First-principles data

SnSiS2Se2 (C2); PBEsol+D3(BJ); hole mass (harmonic mean over directions) 0.626 m_e
(110)-oriented Pb3S2Se surface (I4/mmm), 9.0-Å-thick slab; PBE0@PBE; computed band gap 1.98 eV